Computed values

DFT-LDA gives Zn_Si (next to 2 Si and 6 Zr) in monoclinic ZrSi₂ [C2/c] (1 in every 20 substituted) (remark: doubtful: it includes the strain energy of another functional's geometry) an energy of substitution of 0.38 eV.

optPBE-vdW predicts that P_Cu (site 2 of 2) in kesterite Cu₂ZnGeTe₄ (1 in every 8 substituted) (remark: doubtful: it includes the strain energy of another functional's geometry) has an energy of substitution of 2.05 eV.